First-principles data

*PtF6 → *PtF5 + *F over Pt(111) by harmonic transition-state theory on rev-vdW-DF2 (remark: this method missed its lab check on barriers) => log10 k_fwd (s⁻¹) at 200 °C 3.9, log10 k_fwd (s⁻¹) at 300 °C 5.5, log10 k_fwd (s⁻¹) at 400 °C 6.7, log10 of the reverse reaction rate per site in s⁻¹ at unit coverages and 300 °C 2.3, base-10 logarithm of the reactive sticking coefficient at 300 °C 0.0
surface step AlH(CH3)2* + CuCl* → AlH(CH3)2Cl* + Cu* on the Al/Cu-terminated (001) surface of η2-CuAl, indexed with b < c < a by harmonic transition-state theory on optB88-vdW//rev-vdW-DF2 (remark: the same calculation in rev-vdW-DF2 missed its lab check on barriers) => log10 of the site-normalized forward rate constant in s⁻¹ at unit coverages, 200 °C 6.8, log10 of the site-normalized forward rate constant in s⁻¹ at unit coverages, 300 °C 7.8, log10 of the site-normalized forward rate constant in s⁻¹ at unit coverages, 400 °C 8.4, log10 of the reverse reaction rate per site in s⁻¹ at unit coverages and 300 °C 7.8